the reaction SiO* → O* + Si* on Al-terminated Al3Ta(110) was studied in rev-vdW-DF2 (remark: this method missed its lab check), where its E_a from the adsorbed reactant equals 0.08 eV and its apparent activation barrier, referenced to the gas-phase reactant equals -2.12 eV. the reaction AlH2(acac)* → AlH(acac)* + H* on Ni(111) (acac: acetylacetonate) was studied in optB88-vdW//rev-vdW-DF2 (remark: the same calculation in rev-vdW-DF2 missed its lab check; a bond is so stretched that an adsorbate may be little more than its pieces; a pose with a barely broken bond is lower), where its E_a from the adsorbed reactant equals 0.00 eV. Within optB88-vdW//rev-vdW-DF2, the reaction RuO2* → RuO* + O* on Ru(0001) precovered with 5.9 N per nm² (1.02 nm² cell) (remark: the same calculation in rev-vdW-DF2 missed its lab check on clean surfaces' barriers) is found to have an E_a from the adsorbed reactant of 0.45 eV, a reverse E_a relative to isolated adsorbed products of 0.86 eV and a TS energy shift, covered minus clean surface, gas-referenced of 1.22 eV. Within optB88-vdW//rev-vdW-DF2, the reaction MoBr4* → MoBr3* + Br* on Mo(110) precovered with 8.0 N per nm² (1.12 nm² cell) (remark: the same calculation in rev-vdW-DF2 missed its lab check on clean surfaces' barriers; the layer rearranges into a higher form than its reference, and a lower one may exist; an adsorbed state may be short-lived; it may split as it lands; the saddle has no imaginary mode on a rigid slab) is found to have an E_a from the adsorbed reactant of 0.46 eV. Within r2SCAN+rVV10//rev-vdW-DF2, SiHOCH3(a) → SiOCH3(a) + H(a) on the Si-terminated (10-12) face of NbSi2 (remark: the same calculation in rev-vdW-DF2 missed its lab check; the surface itself rearranges) is found to have an E_a from the adsorbed reactant of 0.06 eV. the elementary step NH2NH* → NHNH* + H* on F-covered Ir(111) with 13.6 preadsorbed F atoms per nm² (in-plane cell area 1.03 nm²) was studied in optB88-vdW//rev-vdW-DF2 (remark: the same calculation in rev-vdW-DF2 missed its lab check on clean surfaces' barriers; the barrier may be too high, as the path starts above the reactants' lowest state), where its E_a from the adsorbed reactant equals 1.29 eV, its reverse E_a relative to isolated adsorbed products equals 0.92 eV and its TS energy shift, covered minus clean surface, gas-referenced equals -1.20 eV. Within optB88-vdW//rev-vdW-DF2, CH3CH(CH2)CH3* → CH3CH(CH)CH3* + H* on Al/Ni-terminated NiAl(110) (remark: the same calculation in rev-vdW-DF2 missed its lab check) is found to have an E_a from the adsorbed reactant of 0.83 eV. SiH3CH2CHCH2(a) → SiH2CH2CHCH2(a) + H(a) on the Si-terminated (111) face of NiSi2 was studied in r2SCAN+rVV10//rev-vdW-DF2 (remark: the same calculation in rev-vdW-DF2 missed its lab check), where its E_a from the adsorbed reactant equals 0.68 eV and its apparent activation barrier, referenced to the gas-phase reactant equals -0.54 eV. AlHF* → AlH* + F* on W(110) was studied in optB88-vdW//rev-vdW-DF2 (remark: the same calculation in rev-vdW-DF2 missed its lab check), where its E_a from the adsorbed reactant equals 1.17 eV. the reaction Ti(HBr)(NH2)Br3* → Ti(NH2)Br3* + HBr* on N/Ti-terminated TiN(100) was studied in rev-vdW-DF2 (remark: this method missed its lab check; a bond is so stretched that an adsorbate may be little more than its pieces; freeing the products takes more than this barrier; only an estimate, as no saddle converged; a reactant or product has no intact minimum), where its E_a from the adsorbed reactant equals 0.04 eV. Within r2SCAN+rVV10//rev-vdW-DF2, the reaction Ru(C6H6)* → Ru(cyclo[CCHCHCHCHCH])* + H* on Ru/Si-terminated CsCl-type RuSi(110) (remark: the same calculation in rev-vdW-DF2 missed its lab check) is found to have an E_a from the adsorbed reactant of 1.88 eV. CH3CH(CH3)O* decomposition to CH3C(CH3)O* + H* on the Si termination of C49-TiSi2(021) in the a < c < b cell setting was studied in r2SCAN+rVV10//rev-vdW-DF2 (remark: the same calculation in rev-vdW-DF2 missed its lab check), where its E_a from the adsorbed reactant equals 1.72 eV. Within optB88-vdW//rev-vdW-DF2, the reaction AlCl2F* → AlClF* + Cl* on Al-terminated Al3Ti(110) (remark: the same calculation in rev-vdW-DF2 missed its lab check) is found to have an E_a from the adsorbed reactant of 0.31 eV and an apparent activation barrier, referenced to the gas-phase reactant of -1.82 eV. Within optB88-vdW//rev-vdW-DF2, loss of one H atom from adsorbed CH3C(CH2)NCCH3 to the surface, forming CH3CNC(CH2)CH2* and H*, on Al-terminated CuAl2(001) (θ phase) (remark: the same calculation in rev-vdW-DF2 missed its lab check) is found to have an E_a from the adsorbed reactant of 1.18 eV. Within optB88-vdW//rev-vdW-DF2, the reaction MoH2Cp2* → MoH2(Cp)* + (Cp)* on Si-terminated tetragonal MoSi2(112) (remark: the same calculation in rev-vdW-DF2 missed its lab check; DFT didn't follow the whole path) is found to have an E_a from the adsorbed reactant of 1.18 eV and an apparent activation barrier, referenced to the gas-phase reactant of -0.23 eV. SiHCl3(a) → SiCl3(a) + H(a) on the Si-terminated (110) face of Mo5Si3 was studied in rev-vdW-DF2 (remark: this method missed its lab check; the saddle is mainly another motion than the bond's breaking), where its E_a from the adsorbed reactant equals 0.08 eV and its apparent activation barrier, referenced to the gas-phase reactant equals -0.31 eV. Within optB88-vdW//rev-vdW-DF2, the surface reaction CCN* → C2* + N* on the Si-terminated IrSi(011) surface (axes b < a < c) (remark: the same calculation in rev-vdW-DF2 missed its lab check; a much lower path may exist) is found to have an E_a from the adsorbed reactant of 2.72 eV. Within rev-vdW-DF2, dissociation of adsorbed SiHI2 into SiHI* and I* on Si-terminated t-WSi2(112) (tetragonal) (remark: this method missed its lab check; the path may rise further; only an estimate, as no saddle converged) is found to have an E_a from the adsorbed reactant of 0.36 eV. the reaction Al(N(CH3)2)(acac)* → Al(N(CH3)2)* + acac* on Al-terminated RuAl(100) (acac: acetylacetonate) was studied in RPBE//rev-vdW-DF2, where its E_a from the adsorbed reactant equals 1.64 eV. Within optB88-vdW//rev-vdW-DF2, the reaction Rh(MeCp)(chd)* → Rh(MeCp)* + chd* on Rh(211) (chd: 1,3-cyclohexadiene) (remark: the same calculation in rev-vdW-DF2 missed its lab check; DFT didn't follow the whole path) is found to have an E_a from the adsorbed reactant of 0.06 eV and an apparent activation barrier, referenced to the gas-phase reactant of -3.01 eV. Within rev-vdW-DF2, RhI3(ads) → RhI2(ads) + I(ads) on Si-terminated RhSi(011) (MnP type, axes b < a < c) (remark: this method missed its lab check) is found to have an E_a from the adsorbed reactant of 0.16 eV and an apparent activation barrier, referenced to the gas-phase reactant of -4.99 eV. the reaction CH3N(C)CHCHN(CH2)CH2* → CH2N(CH2)CHCH* + CH3NC* on Ni-terminated δ-Ni2Si(100) (axes b < a < c) was studied in r2SCAN+rVV10//rev-vdW-DF2 (remark: the same calculation in rev-vdW-DF2 missed its lab check), where its E_a from the adsorbed reactant equals 1.44 eV. Within optB88-vdW//rev-vdW-DF2, the reaction AlH(EtCp)* → AlH* + (EtCp)* on Al/Ir-terminated IrAl(110) (remark: the same calculation in rev-vdW-DF2 missed its lab check) is found to have an E_a from the adsorbed reactant of 0.34 eV. CH2CCH* → CHCCH* + H* on Ni/Si-terminated NiSi(111) was studied in rev-vdW-DF2 (remark: this method missed its lab check), where its E_a from the adsorbed reactant equals 1.24 eV.